According to r2SCAN, PtNiO2 (space group R-3m, No. 166) (remark: not the ground state) has a volume of 10.6 Å³ per atom.
According to SOGGA11-X, In3Al4N7 (space group Imm2) has a calculated width of the largest electronic gap close to E_F of 3.836 eV and a calculated ε(lowest unoccupied) − ε(highest occupied) of 3.836 eV.
According to HSE12s, the (10-10) surface of YNi2In (space group P63/mmc) (7.5 Å film) has a N(E) within ~0.2 eV of E_F of 0.565 states/eV per atom.
According to r2SCAN, a neutral Hf_Pd center (site 1 of 4) in HfPd9Sn2 (space group P4/mmm, No. 123) (24-atom host supercell) has a N(E) within ~0.4 eV of E_F of 0.422 states/eV per atom.
According to HISS, the CaCuBi(010) surface (space group Pnma, No. 62) (6.9-Å-thick slab) has a calculated E_gap of 0.50 eV.
At the HSE12s level, the Y3ScIn4(110) surface (space group P4/mmm, No. 123) (7.7-Å-thick slab) shows a calculated E_gap of 0.00 eV.
According to MACE-MPA-0 (machine-learned potential), Cd4ZrTiO8 (space group P2221, No. 17) has a G_VRH of 38.83 GPa, a Young's modulus E in the Hill approximation of 105.7 GPa, an ω_max(Γ) of the simulation cell of 635.7 cm^-1, a ΔE_mix vs. P4322 Cd2TiO4 and P4322 Cd2ZrO4 of 4.501 meV/atom, a Hill-averaged Poisson ratio of 0.361 and an isotropic aggregate V_P of 5.452 km/s.
At the PBEsol+SOC level, TaW2ReSe8 (space group Pmm2, No. 25) shows a N(E) within ~0.4 eV of E_F of 0.385 states/eV per atom and a highest spin moment of any atom of 0.047 Bohr magnetons.